Relaxed structures from a DFT study of these cases:
- a regular Ge-Ge bond with added 2 H near the interface of GeO2 on Ge(001) (model 2)
- a regular Ge-Ge bond near the interface of GeO2 on Ge(001) (model 2)

They can include metastable forms and reference structures, such as a clean host or a free molecule. Learned potentials proposed many of the starting structures, and made any amorphous part.

A periodic cell (Ge124H6O64), relaxed in r2SCAN:
194
Lattice="11.3532 0 0 0 11.3532 0 -0.3471 0.6245 28.2975" pbc="T T T"
O 11.106 2.538 0.053
Ge 4.563 4.327 0.082
O 6.248 8.2 0.089
Ge 7.623 1.697 0.188
O 0.677 8.425 0.158
O 3.994 9.791 0.308
O 9.873 10.211 0.859
O 9.542 4.515 1.036
Ge 5.235 8.979 1.308
Ge 2.908 5.713 1.417
Ge 5.863 2.87 1.548
Ge 11.079 9.055 1.523
Ge 8.405 5.741 1.646
Ge 8.715 11.374 1.617
Ge 2.262 0.788 1.708
Ge 0.387 2.471 1.721
Ge 1.368 4.442 2.832
Ge 4.139 7.308 2.819
Ge 9.816 7.355 2.828
Ge 6.916 10.182 2.793
Ge 4.191 1.683 2.934
Ge 1.306 10.267 2.978
Ge 9.932 1.543 3.101
Ge 6.973 4.422 3.077
Ge 11.266 5.904 4.218
Ge 8.333 8.729 4.247
Ge 5.585 0.227 4.313
Ge 2.737 8.738 4.272
Ge 8.471 3.034 4.405
Ge 2.809 3.147 4.354
Ge 5.556 5.954 4.352
Ge 11.282 0.174 4.548
Ge 9.899 4.505 5.736
Ge 1.299 7.324 5.7
Ge 4.173 10.156 5.719
Ge 6.992 1.635 5.772
Ge 1.401 1.688 5.786
Ge 4.156 4.549 5.805
Ge 7.01 7.34 5.76
Ge 9.755 10.102 5.777
Ge 8.454 5.916 7.143
Ge 2.787 0.241 7.168
Ge 8.401 0.218 7.191
Ge -0.038 3.106 7.176
Ge 5.588 3.095 7.175
Ge 2.719 5.955 7.184
Ge 11.217 8.708 7.159
Ge 5.594 8.777 7.161
Ge 1.303 10.188 8.532
Ge 4.176 1.668 8.609
Ge 9.857 1.669 8.552
Ge 1.338 4.519 8.632
Ge 7.016 4.526 8.566
Ge 9.844 7.299 8.624
Ge 4.156 7.388 8.568
Ge 7.001 10.178 8.629
Ge -0.081 0.26 9.984
Ge 5.597 0.271 10.027
Ge 2.76 3.095 10.043
Ge 8.452 3.111 9.951
Ge 5.589 5.972 9.962
Ge 8.42 8.73 10.028
Ge 2.718 8.798 9.961
Ge -0.078 5.916 10.06
Ge 7.026 1.75 11.384
Ge 9.839 4.477 11.444
Ge 4.176 4.6 11.402
Ge 1.348 7.39 11.427
Ge 4.136 10.195 11.387
Ge 9.874 10.158 11.397
Ge 1.315 1.671 11.457
Ge 6.975 7.338 11.472
Ge 8.406 11.592 12.71
Ge 5.663 3.264 12.784
Ge 5.465 8.743 12.84
Ge 2.791 11.627 12.837
Ge -0.113 3.082 12.903
Ge 8.436 5.903 12.862
Ge 2.768 6.004 12.861
Ge -0.041 8.788 12.876
Ge 4.223 1.853 14.086
Ge 6.897 10.273 14.085
Ge 9.781 1.547 14.213
Ge 1.291 4.635 14.249
Ge 9.883 7.309 14.259
Ge 1.49 10.119 14.298
Ge 7.065 4.537 14.402
Ge 4.103 7.381 14.437
Ge 8.198 8.69 15.37
Ge 5.564 0.422 15.498
Ge 2.818 3.239 15.496
Ge 0.006 11.56 15.537
Ge 8.367 2.894 15.693
Ge -0.117 5.95 15.825
Ge 5.905 6.296 15.796
H 4.267 10.963 15.846
Ge 2.843 8.859 15.99
O 6.986 7.661 16.177
H 3.665 4.063 16.477
Ge 1.253 1.894 16.726
O 8.808 9.581 16.754
Ge 10.112 4.036 16.935
Ge 6.946 1.548 17.222
Ge 1.111 7.545 17.315
Ge 10.394 10.154 17.267
O 0.108 3.015 17.52
O 5.543 5.911 17.506
Ge 4.835 9.625 17.565
O -0.059 8.768 17.897
H 3.669 11.099 18.094
O 5.896 2.64 18.221
O 9.182 4.232 18.428
Ge 2.506 0.804 18.487
O 9.886 11.22 18.57
O 4.461 8.324 18.741
O 1.643 6.656 18.782
Ge 8.193 11.595 18.915
Ge 5.428 6.891 18.963
O 7.268 10.068 19.024
O 3.321 2.108 19.366
O 1.427 11.197 19.48
Ge 5.027 2.263 19.691
O 6.871 7.415 19.84
O 4.524 5.838 20.013
Ge 9.742 4.304 20.069
O 5.56 0.67 20.207
O 10.676 5.78 20.22
H 8.274 0.965 20.259
Ge 1.073 5.898 20.253
Ge 7.293 9.018 20.415
O 1.715 4.26 20.486
O 10.643 2.899 20.626
O 8.231 4.234 20.924
O 5.275 3.31 21.06
O 8.879 8.936 21.093
Ge 1.01 11.287 21.176
Ge 4.995 4.985 21.449
O 10.671 11.014 21.409
Ge 0.822 3.087 21.46
O 1.544 1.52 21.7
O 1.465 6.81 21.697
O 6.31 9.765 21.68
Ge 5.702 11.392 21.834
O 1.786 9.911 21.898
O 6.344 5.655 22.33
O 3.892 8.122 22.313
Ge 9.75 9.854 22.314
Ge 7.87 4.831 22.517
O 3.659 5.167 22.546
O 4.157 11.16 22.589
Ge 2.877 6.715 22.715
O 6.541 1.216 22.779
Ge 3.258 9.692 22.78
O 9.237 5.813 22.963
O 0.543 3.735 23.056
O 10.454 8.521 23.185
O 8.771 10.847 23.369
O 7.718 3.599 23.728
Ge 9.394 7.298 23.86
O 7.742 7.902 23.988
Ge 6.761 2.226 24.181
O 0.583 10.986 24.185
O 2.591 6.84 24.438
H 1.279 10.324 24.358
O 2.891 9.617 24.509
Ge 0.928 3.261 24.691
O 2.562 2.642 24.774
O 5.345 2.82 25.013
Ge 8.473 11.119 25.069
O 7.806 1.37 25.281
O 10.297 7.036 25.31
O 5.093 8.098 25.285
O -0.147 2.064 25.381
Ge 3.339 8.133 25.364
Ge 6.814 8.406 25.39
O 0.75 4.737 25.577
O 7.155 10.106 25.631
Ge 0.129 11.716 25.702
Ge 3.861 2.724 25.931
O 9.89 11.057 26.101
Ge 10.792 5.663 26.24
O 9.352 4.707 26.537
O 7.512 7.455 26.676
O 3.916 1.288 26.945
O 3.568 4.125 26.944
O 2.546 8.136 26.901
O 1.338 11.34 26.914
H 6.596 1.846 27.219
O 5.295 6.147 27.655
O 0.128 6.386 27.665
Ge 2.714 11.795 27.941
Ge 9.148 3.877 28.072
Ge 1.313 7.623 28.081
Ge 6.606 7.219 28.158

A periodic cell (Ge124H6O64, charge +2), relaxed in r2SCAN:
194
Lattice="11.3532 0 0 0 11.3532 0 -0.3471 0.6245 28.2975" pbc="T T T"
O 11.155 2.527 0.096
Ge 4.564 4.348 0.118
O 0.478 8.195 0.061
O 6.199 8.191 0.069
Ge 7.688 1.71 0.178
O 4.052 9.869 0.33
O 9.887 10.168 0.847
O 9.621 4.621 0.909
Ge 5.252 8.996 1.32
Ge 2.913 5.746 1.398
Ge 5.89 2.851 1.534
Ge 11.084 8.985 1.473
Ge 8.434 5.745 1.615
Ge 8.754 11.357 1.602
Ge 2.296 0.795 1.748
Ge 0.417 2.465 1.762
Ge 1.401 4.445 2.838
Ge 4.16 7.305 2.82
Ge 9.831 7.334 2.847
Ge 6.956 10.168 2.797
Ge 1.336 10.212 2.926
Ge 4.237 1.665 2.957
Ge 9.96 1.505 3.111
Ge 7.022 4.391 3.05
Ge 11.283 5.876 4.23
Ge 5.617 0.187 4.33
Ge 5.589 5.918 4.328
Ge 2.752 8.707 4.272
Ge 8.352 8.701 4.262
Ge 8.494 2.996 4.403
Ge 2.842 3.131 4.361
Ge -0.04 0.109 4.526
Ge 9.923 4.457 5.742
Ge 1.327 7.287 5.709
Ge 4.197 10.101 5.728
Ge 1.427 1.634 5.772
Ge 7.025 1.597 5.782
Ge 4.197 4.519 5.809
Ge 7.033 7.29 5.76
Ge 9.788 10.061 5.785
Ge 8.473 5.857 7.149
Ge 2.813 0.189 7.168
Ge 8.432 0.173 7.2
Ge -0.023 3.04 7.176
Ge 5.617 3.051 7.18
Ge 2.743 5.907 7.19
Ge 5.608 8.701 7.172
Ge 11.246 8.662 7.167
Ge 1.339 10.128 8.545
Ge 4.205 1.613 8.603
Ge 9.883 1.611 8.582
Ge 1.356 4.455 8.627
Ge 7.05 4.458 8.589
Ge 9.871 7.243 8.618
Ge 4.192 7.294 8.604
Ge 7.016 10.122 8.616
Ge 2.776 3.02 10.031
Ge 8.461 3.034 9.997
Ge 5.607 5.849 10.019
Ge 2.762 8.729 9.97
Ge 8.432 8.669 10.001
Ge -0.044 11.551 10.004
Ge 5.623 11.568 10.026
Ge -0.067 5.849 10.061
Ge 7.032 1.657 11.443
Ge 1.398 7.297 11.415
Ge 4.164 10.15 11.391
Ge 9.878 10.091 11.375
Ge 1.359 1.613 11.476
Ge 4.205 4.417 11.465
Ge 9.855 4.413 11.467
Ge 7.004 7.277 11.454
Ge 8.446 11.513 12.748
Ge -0.026 8.712 12.803
Ge 5.535 8.716 12.814
Ge -0.07 3.023 12.911
Ge 5.597 3.02 12.946
Ge 8.414 5.836 12.869
Ge 2.803 5.872 12.851
Ge 2.827 11.557 12.874
Ge 9.826 1.506 14.221
Ge 9.974 7.211 14.184
Ge 1.419 10.095 14.235
Ge 6.938 10.202 14.156
Ge 1.375 4.503 14.289
Ge 4.149 7.327 14.327
Ge 4.235 1.537 14.406
Ge 7.022 4.439 14.39
Ge 8.4 8.669 15.297
Ge 8.389 2.872 15.643
Ge 0.022 11.53 15.597
Ge 2.825 3.099 15.666
Ge -0.067 5.88 15.774
Ge 5.8 6.177 15.784
Ge 2.674 8.641 15.777
Ge 5.701 11.459 15.87
O 7.237 7.42 16.163
H 3.67 3.985 16.597
O 8.856 9.377 16.84
Ge 1.113 1.928 16.919
Ge 10.021 4.114 16.887
H 7.481 7.381 17.106
Ge 4.145 9.983 17.133
Ge 7.098 1.603 17.275
Ge 1.059 7.471 17.305
Ge 10.414 10.093 17.288
O 5.37 6.175 17.507
O -0.09 3.05 17.614
H 3.335 11.097 17.846
O -0.006 8.743 17.943
O 5.973 2.74 18.139
O 9.032 4.555 18.287
O 4.551 8.875 18.488
O 10.019 11.213 18.582
O 1.671 6.654 18.771
Ge 5.221 7.307 18.86
Ge 8.384 0.435 19.014
Ge 2.031 1.135 19.017
O 7.336 10.354 19.053
O 3.515 1.968 19.352
O 1.693 10.796 19.506
O 6.758 7.694 19.621
Ge 5.153 2.45 19.651
Ge 9.496 4.673 19.957
O 4.322 6.361 20.011
O 10.564 6.05 20.09
Ge 0.953 6.016 20.241
H 8.594 1.148 20.334
O 5.981 1.119 20.426
Ge 7.188 9.228 20.368
O 1.467 4.323 20.485
O 10.226 3.222 20.644
O 1.119 1.516 20.661
O 7.965 4.789 20.735
O 5.17 3.717 20.824
Ge 0.814 11.029 21.014
O 8.699 8.93 21.149
Ge 0.488 3.103 21.273
Ge 4.85 5.343 21.336
O 10.492 10.968 21.346
O 6.185 9.922 21.641
O 1.277 6.911 21.7
Ge 5.558 11.538 21.835
O 3.83 11.25 21.93
O 3.736 8.26 22.177
O 1.49 9.949 22.16
O 6.154 5.923 22.347
Ge 7.638 5.005 22.44
O 3.485 5.351 22.417
Ge 9.575 9.849 22.358
Ge 2.722 6.893 22.69
Ge 3.155 9.832 22.672
O 0.472 2.796 22.951
O 9.031 5.805 23.12
O 7.406 3.455 23.184
O 10.343 8.534 23.189
O 5.929 0.961 23.329
O 8.705 10.964 23.374
Ge 9.274 7.345 23.931
O 7.688 8.094 24.014
Ge 6.619 2.302 24.214
O 0.6 11.216 24.297
O 2.503 7.11 24.405
O 3.064 9.881 24.433
H 1.352 10.608 24.397
Ge 0.954 3.186 24.591
O 2.671 2.864 24.654
O 0.51 4.848 24.818
Ge 8.439 11.281 25.086
O 7.879 1.586 25.186
O 5.419 3.059 25.233
O 5.083 8.2 25.291
Ge 3.345 8.36 25.329
O 10.18 7.095 25.377
Ge 6.786 8.57 25.448
O 0.079 2.202 25.73
O 7.147 10.268 25.709
Ge 0.133 11.802 25.869
Ge 3.836 2.832 25.958
Ge 10.859 5.633 26.026
O 9.844 11.219 26.133
O 9.497 4.614 26.452
O 7.488 7.537 26.665
O 3.813 1.311 26.838
O 2.533 8.364 26.856
O 3.437 4.149 27.04
O 1.28 11.26 27.08
H 6.661 1.834 27.216
O 0.531 6.162 27.326
O 5.324 6.112 27.637
Ge 9.233 3.898 28.037
Ge 1.35 7.595 27.96
Ge 2.72 11.836 27.968
Ge 6.599 7.228 28.148

A periodic cell (Ge124H6O64, charge +2), relaxed in r2SCAN:
194
Lattice="11.3532 0 0 0 11.3532 0 -0.3471 0.6245 28.2975" pbc="T T T"
O 11.114 2.527 0.068
Ge 4.575 4.308 0.062
O 6.156 8.161 0.068
Ge 7.645 1.673 0.15
O 0.649 8.361 0.163
O 3.957 9.794 0.323
O 9.868 10.167 0.858
O 9.542 4.517 1.009
Ge 5.188 8.956 1.308
Ge 2.912 5.671 1.425
Ge 5.855 2.816 1.518
Ge 11.065 9.008 1.526
Ge 8.392 5.722 1.634
Ge 8.706 11.338 1.596
Ge 2.23 0.752 1.732
Ge 0.366 2.443 1.741
Ge 1.369 4.401 2.846
Ge 4.119 7.272 2.83
Ge 9.806 7.311 2.841
Ge 6.905 10.141 2.783
Ge 4.185 1.633 2.929
Ge 6.958 4.376 3.049
Ge 1.286 10.219 2.986
Ge 9.908 1.498 3.101
Ge 11.256 5.856 4.228
Ge 8.317 8.682 4.249
Ge 5.572 0.169 4.317
Ge 5.545 5.901 4.34
Ge 2.713 8.688 4.281
Ge 8.447 2.99 4.394
Ge 2.803 3.091 4.361
Ge 11.255 0.123 4.546
Ge 9.881 4.445 5.736
Ge 1.288 7.271 5.714
Ge 4.158 10.089 5.729
Ge 1.382 1.625 5.785
Ge 6.979 1.586 5.771
Ge 4.149 4.498 5.806
Ge 7 7.276 5.756
Ge 9.74 10.05 5.784
Ge 8.437 5.849 7.147
Ge 2.766 0.176 7.168
Ge 8.384 0.163 7.194
Ge -0.063 3.035 7.176
Ge 5.576 3.041 7.177
Ge 2.703 5.891 7.191
Ge 5.574 8.689 7.166
Ge 11.206 8.656 7.166
Ge 4.153 1.611 8.596
Ge 9.843 1.599 8.573
Ge 1.313 4.447 8.627
Ge 7.008 4.453 8.586
Ge 9.829 7.239 8.615
Ge 4.158 7.284 8.597
Ge 1.3 10.117 8.554
Ge 6.971 10.116 8.611
Ge 2.737 3.024 10.036
Ge 8.426 3.027 9.982
Ge 5.571 5.85 10.022
Ge 2.733 8.718 9.97
Ge 8.393 8.67 9.997
Ge -0.086 11.546 10.008
Ge 5.565 11.561 10.006
Ge -0.107 5.841 10.05
Ge 6.973 1.654 11.402
Ge 1.363 7.281 11.398
Ge 4.135 10.142 11.397
Ge 9.833 10.087 11.382
Ge 1.321 1.614 11.477
Ge 4.161 4.431 11.477
Ge 9.817 4.408 11.454
Ge 6.971 7.283 11.456
Ge 8.364 11.518 12.717
Ge -0.062 8.679 12.783
Ge 5.519 8.726 12.835
Ge -0.103 3.037 12.909
Ge 5.578 3.028 12.923
Ge 8.383 5.835 12.855
Ge 2.764 5.897 12.873
Ge 2.786 11.548 12.867
Ge 9.723 1.54 14.16
Ge 9.945 7.189 14.184
Ge 1.371 10.068 14.206
Ge 6.919 10.212 14.198
Ge 1.328 4.531 14.312
Ge 4.219 1.539 14.367
Ge 6.983 4.462 14.377
Ge 4.112 7.371 14.356
Ge 8.397 8.654 15.313
Ge -0.151 11.451 15.458
Ge 8.366 2.928 15.641
Ge 2.821 3.095 15.619
Ge -0.108 5.901 15.839
Ge 5.765 6.192 15.78
Ge 2.632 8.688 15.825
Ge 5.671 11.51 15.885
O 7.21 7.417 16.151
Ge 1.023 1.859 16.621
H 3.584 3.915 16.666
O 8.922 9.185 16.908
Ge 10.021 4.085 16.955
H 7.435 7.416 17.1
Ge 4.126 10.042 17.203
Ge 7.075 1.668 17.257
Ge 10.397 10.082 17.297
Ge 1.06 7.483 17.373
O -0.035 2.965 17.478
O 5.372 6.171 17.509
H 1.544 0.838 17.807
O 0.122 8.867 17.995
O 5.958 2.805 18.111
O 9.165 4.334 18.477
O 4.545 8.864 18.486
O 9.992 11.275 18.512
Ge 2.905 11.671 18.659
O 1.687 6.612 18.785
Ge 5.26 7.314 18.86
O 7.334 10.379 18.929
Ge 8.363 0.472 18.958
O 3.358 2.005 18.982
Ge 4.987 2.423 19.517
O 6.834 7.736 19.522
O 1.962 10.772 19.801
O 4.375 6.371 20.021
O 5.501 0.861 20.136
Ge 9.848 4.263 20.088
H 8.498 1.119 20.331
O 10.774 5.744 20.274
Ge 1.17 5.905 20.325
Ge 7.291 9.268 20.27
O 10.849 2.852 20.377
O 1.861 4.297 20.611
O 5.064 3.619 20.753
O 8.866 9.079 20.958
O 8.452 3.99 21.079
Ge 5.006 5.287 21.256
O 10.8 10.986 21.321
Ge 1.163 11.211 21.32
Ge 0.907 3.029 21.405
O 1.731 1.503 21.5
O 6.311 9.972 21.554
O 1.58 6.928 21.674
O 6.546 5.854 21.819
Ge 5.696 11.592 21.77
Ge 9.743 9.925 22.23
Ge 7.885 4.915 22.443
O 3.997 8.332 22.379
O 1.776 9.971 22.362
O 6.528 1.494 22.619
O 3.865 5.427 22.557
O 4.185 11.338 22.586
Ge 2.975 6.921 22.733
O 9.242 5.895 22.913
O 0.367 3.473 22.995
Ge 3.39 9.856 23.006
O 10.41 8.594 23.128
O 8.761 10.951 23.249
O 7.37 3.924 23.765
Ge 9.374 7.367 23.842
O 7.724 7.955 23.977
Ge 6.693 2.367 24.132
H 0.99 10.454 24.143
O 0.498 11.285 24.154
O 2.578 7.062 24.425
O 2.522 2.713 24.71
Ge 0.865 3.271 24.663
O 3.165 9.81 24.743
Ge 8.443 11.215 24.959
O 7.847 1.503 25.109
O 5.279 2.73 25.061
O 0.682 4.865 25.305
O 10.245 7.117 25.311
O 5.156 8 25.346
Ge 6.839 8.473 25.404
Ge 3.419 8.216 25.463
O 7.108 10.209 25.505
O -0.142 2.177 25.584
Ge 0.063 11.799 25.767
Ge 3.773 2.727 25.927
O 9.812 11.111 26.051
Ge 10.783 5.707 26.168
O 9.382 4.708 26.507
O 7.57 7.582 26.716
O 3.792 1.292 26.937
O 3.511 4.137 26.938
O 2.613 8.115 26.986
O 1.24 11.287 26.956
H 6.629 1.809 27.176
O 5.372 6.067 27.629
O 0.195 6.33 27.597
Ge 9.171 3.88 28.045
Ge 2.638 11.771 27.952
Ge 6.608 7.224 28.142
Ge 1.322 7.586 28.094

A periodic cell (Ge124H6O64, charge +2), relaxed in r2SCAN:
194
Lattice="11.3532 0 0 0 11.3532 0 -0.3471 0.6245 28.2975" pbc="T T T"
O 11.106 2.483 0.024
Ge 7.627 1.647 0.141
Ge 4.575 4.316 0.065
O 6.286 8.168 0.126
O 0.784 8.483 0.217
O 4.015 9.771 0.263
O 9.866 10.159 0.86
O 9.537 4.412 1.067
Ge 5.216 8.943 1.287
Ge 2.887 5.674 1.371
Ge 5.865 2.815 1.514
Ge 11.08 9.021 1.532
Ge 8.41 5.684 1.592
Ge 8.702 11.323 1.596
Ge 2.257 0.715 1.679
Ge 0.385 2.401 1.688
Ge 1.369 4.377 2.799
Ge 4.112 7.254 2.788
Ge 9.818 7.286 2.798
Ge 6.909 10.123 2.782
Ge 4.191 1.615 2.901
Ge 6.968 4.372 3.037
Ge 1.297 10.223 2.984
Ge 9.927 1.481 3.079
Ge 11.263 5.826 4.204
Ge 8.337 8.65 4.234
Ge 5.58 0.153 4.311
Ge 2.804 3.066 4.339
Ge 5.538 5.883 4.326
Ge 2.72 8.665 4.267
Ge 8.465 2.967 4.381
Ge 11.273 0.112 4.552
Ge 9.883 4.431 5.719
Ge 1.289 7.248 5.689
Ge 6.999 7.256 5.735
Ge 4.159 10.067 5.708
Ge 1.384 1.619 5.779
Ge 6.985 1.57 5.755
Ge 4.143 4.475 5.784
Ge 9.748 10.032 5.764
Ge -0.064 3.015 7.188
Ge 5.576 3.009 7.183
Ge 8.436 5.82 7.154
Ge 2.704 5.861 7.194
Ge 11.217 8.626 7.176
Ge 5.585 8.666 7.169
Ge 2.77 11.489 7.175
Ge 8.39 11.488 7.201
Ge 4.147 1.576 8.588
Ge 9.839 1.577 8.568
Ge 1.308 4.428 8.623
Ge 7 4.426 8.586
Ge 9.821 7.221 8.61
Ge 4.157 7.263 8.584
Ge 1.293 10.098 8.557
Ge 6.973 10.089 8.612
Ge 2.726 2.974 10.046
Ge 8.418 2.988 10.016
Ge 5.57 5.824 10.045
Ge 8.395 8.637 10.036
Ge 2.74 8.682 9.999
Ge -0.095 11.519 10.036
Ge 5.572 11.52 10.04
Ge -0.111 5.813 10.071
Ge 6.976 1.605 11.435
Ge 1.358 7.245 11.409
Ge 4.123 10.119 11.418
Ge 9.833 10.065 11.407
Ge 1.298 1.591 11.497
Ge 4.152 4.378 11.454
Ge 9.808 4.385 11.462
Ge 6.961 7.256 11.484
Ge -0.039 8.665 12.818
Ge 8.369 11.461 12.801
Ge 5.564 2.984 12.936
Ge 2.743 5.802 12.877
Ge 8.384 5.793 12.909
Ge 5.5 8.685 12.902
Ge 2.775 11.523 12.908
Ge -0.134 3.008 12.961
Ge 9.729 1.501 14.243
Ge 9.932 7.21 14.183
Ge 4.073 7.255 14.332
Ge 1.367 10.06 14.259
Ge 6.887 10.185 14.267
Ge 4.16 1.565 14.387
Ge 6.94 4.417 14.382
Ge 1.294 4.489 14.357
Ge 8.283 8.51 15.41
Ge -0.1 11.466 15.569
Ge 8.316 2.898 15.683
Ge 2.725 3.032 15.708
Ge -0.15 5.904 15.844
Ge 5.854 6.223 15.794
Ge 2.657 8.626 15.798
O 7.408 7.056 15.896
Ge 5.587 11.539 15.899
H 5.704 8.62 16.334
H 3.585 3.906 16.628
Ge 1.067 1.752 16.941
Ge 4.582 9.532 16.937
Ge 9.995 4.071 16.961
O 8.852 9.122 16.961
Ge 6.976 1.655 17.304
Ge 1.043 7.511 17.346
Ge 10.313 10.042 17.289
O -0.071 2.983 17.519
O 5.404 6.15 17.507
O 0.106 8.884 17.99
O 5.794 2.709 18.151
O 3.017 10.788 18.386
O 9.14 4.295 18.484
O 9.913 11.254 18.499
O 4.539 8.761 18.576
O 1.699 6.689 18.769
Ge 5.359 7.238 18.9
Ge 8.282 0.431 18.97
Ge 2.047 0.838 18.952
O 7.25 10.342 18.962
H 3.195 10.14 19.086
O 3.183 2.2 19.209
Ge 4.866 2.364 19.608
O 6.85 7.677 19.723
O 4.422 6.27 20.008
Ge 9.813 4.33 20.094
O 5.398 0.82 20.24
O 10.73 5.828 20.192
H 8.438 1.09 20.336
Ge 1.122 6.004 20.285
Ge 7.292 9.259 20.332
O 10.824 2.974 20.59
O 1.822 4.409 20.59
O 5.164 3.554 20.837
O 8.911 9.192 20.949
O 8.36 4.101 21.015
Ge 1.121 11.566 21.146
Ge 4.98 5.218 21.289
O 10.809 11.119 21.367
Ge 0.902 3.267 21.575
O 6.344 9.976 21.633
O 1.518 7.009 21.659
O 2.067 10.191 21.684
Ge 5.729 11.596 21.858
O 1.596 1.717 21.963
O 6.428 5.822 22.041
Ge 9.797 9.999 22.239
O 3.95 8.301 22.353
Ge 7.862 4.932 22.459
O 3.748 5.362 22.509
O 6.604 1.511 22.652
Ge 2.928 6.885 22.69
O 9.223 5.949 22.835
Ge 3.343 9.88 22.826
O 4.351 11.292 22.877
O 0.525 3.966 23.13
O 10.428 8.624 23.105
O 8.803 10.988 23.29
O 7.57 3.883 23.811
Ge 9.373 7.398 23.782
O 7.722 7.999 23.942
O 0.561 11.021 24.119
Ge 6.769 2.383 24.158
H 1.235 10.339 24.315
O 2.601 6.931 24.41
O 2.822 9.701 24.509
Ge 0.927 3.37 24.729
O 2.55 2.72 24.765
Ge 8.487 11.229 24.994
O 5.343 2.828 25.056
O 7.85 1.495 25.198
O 10.283 7.07 25.219
O -0.144 2.125 25.333
O 5.081 8.235 25.318
Ge 3.326 8.221 25.35
Ge 6.811 8.515 25.351
O 7.172 10.215 25.57
Ge 0.13 11.774 25.633
O 0.746 4.785 25.715
Ge 3.845 2.736 25.924
O 9.886 11.138 26.048
Ge 10.74 5.743 26.225
O 9.318 4.763 26.551
O 7.511 7.528 26.618
O 3.896 1.298 26.94
O 2.548 8.158 26.898
O 1.328 11.357 26.851
O 3.538 4.118 26.962
H 6.6 1.75 27.188
O 5.318 6.121 27.629
O -0.011 6.536 27.658
Ge 2.702 11.76 27.892
Ge 9.157 3.84 28.035
Ge 1.304 7.636 28.049
Ge 6.632 7.202 28.092
